Calculated properties

SevenNet-l3i5 (machine-learned potential) predicts that Cu2Cd3MgO6 in #156 has an enthalpy of formation of -1.05 eV per atom.
MACE-MPA-0 (machine-learned potential) predicts that VSnGe2 in #115 has an enthalpy of formation of 0.50 eV per atom.
PBE+U gives MnS2O6 in #14 an enthalpy of formation of -1.68 eV per atom.
MACE-MPA-0+D3(BJ) (machine-learned potential) predicts that BaSc2TiO6 in Imm2 has an enthalpy of formation of -3.37 eV per atom.
TPSS gives FeCoMn2 in #123 an enthalpy of formation of 0.00 eV per atom.
MACE-MPA-0 (machine-learned potential) predicts that FeTiH2 in #65 (P2/m before relaxation) (remark: not the ground state) has an enthalpy of formation of -0.33 eV per atom.
r2SCAN+rVV10 predicts that beta-divanadium nitride in #162 (remark: doubtful: it includes the strain energy of another functional's geometry) has an enthalpy of formation of -1.16 eV per atom. In experiments on it, the formation enthalpy is -264.5 kJ/mol (298 K).
MACE-MPA-0+D3(BJ) (machine-learned potential) gives Pb2ScNbO6 in P4/mmm an enthalpy of formation of -2.42 eV per atom.
DFT-PBEsol predicts that AlNiLa2O6 in #123 has an enthalpy of formation of -2.86 eV per atom.
PET-MAD-S 1.6 (machine-learned potential) predicts that Hf3Zr4N7 in #12 has an enthalpy of formation of -1.96 eV per atom.
PBE+U gives VNiMn2O6 in #11 an enthalpy of formation of -1.89 eV per atom.
DFT (r2SCAN) gives Bi2RuAlO6 in R-3 an enthalpy of formation of -1.67 eV per atom.